Q: What does r²SCAN+rVV10 give for HgAg2GeSeS3 (Pc)?
A: The computed band-gap energy is 0.8 eV.

Q: What does r2SCAN meta-GGA give for GaCdSbS (R3m)?
A: The computed band-gap energy is 0.5 eV.